Formula & Space group & Case & Functional & Remark & Result \\
\hline
C$_{15}$H$_{12}$Br$_2$N$_2$O$_3$ & Cc & Br vacancy, at (0.09, 0.27, 0.56), Wyckoff 4a & r²SCAN+rVV10 with HSE06 band edges & - & transition level ε(−/0) measured from the VBM 2.71 eV; transition level ε(−/0) measured down from the CBM 0.47 eV \\
Ba$_3$TiS$_5$ & I4/mcm & Ba self-interstitial & r²SCAN+rVV10 with HSE06 band edges & further charges may be stable & transition level ε(+/2+) measured from the VBM 1.59 eV; transition level ε(+/2+) measured down from the CBM 0.62 eV \\
Ag$_2$Zn$_3$F$_8$ & C2/m & Al dopant on a Zn site, at (0, 0, 0), Wyckoff 2a & HSE & - & transition level ε(0/+) measured from the VBM 3.48 eV; transition level ε(0/+) measured down from the CBM 0.12 eV \\
Rb2Mg5As4 & Cmcm & Li on Mg's site, site 4c at 0 0.01 0.25 & HSE & further charges may be stable & transition level ε(−/0) measured from the VBM 0.33 eV; transition level ε(−/0) measured down from the CBM 1.77 eV \\
diamond cubic Si & Fd-3m & interstitial F next to interstitial F & r²SCAN & - & transition level ε(0/2+) measured from the VBM -0.25 eV \\
As$_2$SeS$_2$ & P2$_1$/c & Se vacancy & r²SCAN+rVV10 with HSE06 band edges & further charges may be stable & transition level ε(0/2+) measured from the VBM 0.70 eV; transition level ε(0/2+) measured down from the CBM 1.09 eV; transition level ε(−/0) measured from the VBM 1.33 eV; transition level ε(−/0) measured down from the CBM 0.46 eV \\
BiRhS & P2$_1$3 & H in an interstitial position & HSE & - & transition level ε(0/+) measured from the VBM 0.94 eV; transition level ε(0/+) measured down from the CBM 0.00 eV \\
CuSi$_2$P$_3$ & Cc & Cu-on-Si antisite, at (0.01, 0.25, 0.5), Wyckoff 4a & HSE & further charges may be stable & transition level ε(−/0) measured from the VBM 0.05 eV; transition level ε(−/0) measured down from the CBM 0.93 eV; transition level ε(2−/−) measured from the VBM 0.65 eV; transition level ε(2−/−) measured down from the CBM 0.33 eV \\